Calculated properties

[SG4] tetragonal Al1 Mg1 Y2 (space group P4/mmm), Sn_{Al} defect, 1/8 substitution (remark: doubtful: it includes the strain energy of another functional's geometry): substitution energy = -1.00 eV
[DD-RSH-CAM] monoclinic ordered W₀.₂₅Mo₀.₇₅S₁.₇₅Te₀.₂₅ (space group Pm), Bi_{Mo} defect (site 2 of 3), 1/12 substitution (remark: doubtful): calculated gap between filled and empty levels = 0.000 eV, net spin moment of the cell = 0.500 μB, largest spin moment on one atom = 0.117 μB